Calculated properties

trigonal Au$_{2}$SnBi in P3m1, no. 156 was studied in r2SCAN, where its atomic volume equals 24.5 Å3/atom.

Co3Ga in Pm-3m (-2% biaxial strain in the (001) plane) was studied in PBEsol, where its density ρ equals 9.352 g cm⁻³, its avg. NN distance r$_{NN}$ equals 2.449 Å, its shortest bond length from Ga to its first coordination sphere equals 2.449 Å, its maximum first-shell bond length around gallium equals 2.516 Å and its ε$_{zz}$ (z normal to the (001) plane) equals 3.264 %.